Simulation summary

MnO8Tc2V [Cmcm]
functional: PBE+U
ΔE_f: -2.09 eV atom⁻¹

HfN3Zr2 [Cm]
functional: r2SCAN
cell length a: 12.23 Å
lattice parameter b: 3.172 Å
unit-cell edge length c: 7.754 Å
theoretical density: 9.365 g/cm3
average nearest-neighbor distance ⟨d_NN⟩: 2.272 Å
β angle of the conventional unit cell: 108.2 degrees